{"formula": "PdY", "sg": "#63", "case": "+1.2% [010] uniaxial strain", "xc": "OFR2", "volume per atom [Å³ per atom]": 21.8}
{"formula": "titanium dioxide (TiO₂)", "sg": "#12", "case": "with the lattice vectors of HfO₂", "xc": "GGA-PBEsol", "frequency of the lowest Γ-point optical mode (negative values denote imaginary frequencies) [cm^-1]": -288.2}
{"formula": "Al₂Ca₃As₄", "sg": "#15", "xc": "r²SCAN", "orientationally averaged electronic relative permittivity ε_r,∞": 8.442, "direction-averaged n(0)": 2.905}
{"formula": "SrClBr", "sg": "#129", "xc": "r²SCAN", "volume per atom [Å³ per atom]": 31.1}
{"formula": "SrMgO4", "sg": "C2", "xc": "DD-RSH-CAM", "theoretical min. direct gap [eV]": 7.884}
{"formula": "boron arsenate (BAsO₄)", "sg": "#216", "case": "with the lattice vectors of BNbO₄", "xc": "r²SCAN", "average nearest-neighbour interatomic distance [Å]": 1.588, "average As-site bond length (4 nearest neighbors) [Å]": 1.731}
{"formula": "Mg2ZnCdO4", "sg": "I-4", "xc": "SCAN+rVV10", "volume per atom [Å³ per atom]": 12.7}
{"formula": "InScN₂", "sg": "#141", "xc": "LDA", "effective mass of electrons [m0]": 0.60}
{"formula": "AlSbF₆", "sg": "#12", "xc": "r²SCAN50", "theoretical min. direct gap [eV]": 9.098}
{"formula": "NiCo₂Mo₃", "sg": "#187", "xc": "vdW-DF-cx", "remark": "doubtful: it includes the strain energy of another functional's geometry", "formation energy [eV atom⁻¹]": 0.16}
{"formula": "La2CrNiO6", "sg": "R-3", "xc": "r²SCAN", "remark": "without LO-TO splitting", "highest-frequency Γ mode without LO–TO splitting [cm^-1]": 665}
{"formula": "ZnHgMg₂S₄", "sg": "#160", "xc": "PET-MAD-S 1.6+D3(BJ) (machine-learned potential)", "single-crystal elastic constant C44 [GPa]": 16.46, "Hill-averaged Poisson ratio": 0.361, "v_L (polycrystal) [km/s]": 4.634, "transverse acoustic velocity v_T in polycrystalline form [km/s]": 2.161, "Debye temperature from elastic constants [K]": 257.1}
{"formula": "Al₄InSbP₄", "sg": "#8", "xc": "r²SCAN", "average distance between Sb and its 4 nearest neighbours [Å]": 2.621, "average distance between P and its 4 nearest neighbours [Å]": 2.432}
{"formula": "Ag₅Pt", "sg": "#123", "xc": "rSCAN", "remark": "doubtful: it includes the strain energy of another functional's geometry", "formation energy [eV atom⁻¹]": -0.01}
{"formula": "Mg₃Te₂Cl₂", "sg": "#199", "xc": "PBE0-1/3+SOC", "theoretical band gap E_g [eV]": 4.50}
{"formula": "CaGe", "sg": "Cmcm", "case": "+3% biaxial strain in the (001) plane", "xc": "GGA-PBEsol", "frequency of the lowest Γ-point optical mode (negative values denote imaginary frequencies) [cm^-1]": 79.05}
{"formula": "MoNa₂Br₆", "sg": "#148", "case": "under uniaxial strain of -4.5% in the [11-20] direction, other dimensions fixed", "xc": "HSE", "magnetization M [μ_B/atom]": 0.22}
{"formula": "AlInCu₂OSe₃", "sg": "#1", "xc": "LDA", "volume per atom [Å³ per atom]": 19.0}
{"formula": "SrBa₄O₅", "sg": "#87", "xc": "r²SCAN", "formation energy [eV atom⁻¹]": -2.79}
{"formula": "rock-salt PbSe", "sg": "Fm-3m", "case": "-3.6% uniaxial strain along [111], other dimensions held", "xc": "LDA", "theoretical band gap E_g [eV]": 0.00, "measured": "unstrained PbSe (rocksalt, Fm-3m): band gap = 0.26 eV (direct)"}
{"formula": "ZnCu₂Hf", "sg": "#225", "xc": "LDA", "volume per atom [Å³ per atom]": 13.6}
{"formula": "Ti₂LaKO₆", "sg": "#12", "case": "-2% [010] uniaxial strain", "xc": "MACE-MPA-0 (machine-learned potential)", "energy relative to the unstrained structure [meV per atom]": 2.953, "σ (uniaxial, tension positive) [GPa]": -2.747}
{"formula": "SnCu₂BeSe₂S₂", "sg": "#5", "xc": "SevenNet-0 (machine-learned potential)", "transverse acoustic velocity v_T in polycrystalline form [km/s]": 2.153, "Debye temperature from elastic constants [K]": 264.0}
{"formula": "Au2CrO2", "sg": "P-3m1", "case": "-1% biaxial strain in the (0001) plane", "xc": "CHGNet 0.3.0 (machine-learned potential)", "volume per atom [Å³ per atom]": 13.7}